Computed values

compound & case & theory & remark & result \\
\hline
a free-standing (001) film of 6 cation layers cut from monoclinic (P21/c) Hf0.5Zr0.5O2 & Hf and Zr in alternate planes, with 3 H2O taken up on each face per 27 Å² cell & r2SCAN+rVV10 & not checked against measurements; some molecules are loosely bound and turn easily; sensitive to the arrangement of H & unsigned vacuum potential jump ΔV$_{vac}$ between opposite faces 0.25 eV; ionisation energy minus that of the adsorbate-free film (taken from the bulk valence band edge, mean of both sides) -1.83 eV \\
free-standing (100) slab of polar orthorhombic (Pca21) HfO$_2$ with 6 cation layers & polar c axis, coverage of 2 HF per 25 Å² on each face & PBEsol on r2SCAN+rVV10 geometries & not checked against measurements; sensitive to the arrangement of H & unsigned vacuum potential jump ΔV$_{vac}$ between opposite faces 0.00 eV \\
a free-standing (110) film of 6 cation layers cut from tetragonal (P42/nmc) ZrO2 & indexed on a 3.6 × 3.6 × 5.2 Å cell, with 1 × (O replaced by NH) on each face per 26 Å² cell & LDA on r2SCAN+rVV10 geometries & not checked against measurements; it may have no barrier to the lower form; sensitive to the arrangement of H; only metastable & unsigned vacuum potential jump ΔV$_{vac}$ between opposite faces 0.01 eV \\